Calculated properties

## tetragonal Pb₂HfSnO₆ [P4/mmm, tetragonal]
GW (G0W0@HSE06) results
strong-absorption edge at α = 10 × 10⁴ cm⁻¹: 4.588 eV
589 nm reflectivity: 16.35 %
n at 589 nm: 2.358
optical extinction coefficient at a wavelength of 589 nm: 0.000
n at 193 nm: 2.319
optical extinction coefficient at a wavelength of 193 nm: 1.379

## monoclinic Mg₃CdHf₄Ni₆ [Pm, monoclinic]
DFT-r2SCAN results
E_form: -0.20 eV atom⁻¹

## orthorhombic SrMgLa₂O₅ [Immm, orthorhombic]
rSCAN results
CBM effective mass: 1.06 m_e

## orthorhombic HfTiGe₂O₈ [Imm2, orthorhombic], +1.5% biaxial strain parallel to (001), zero out-of-plane strain
HSE12s results
computed Eg: 3.76 eV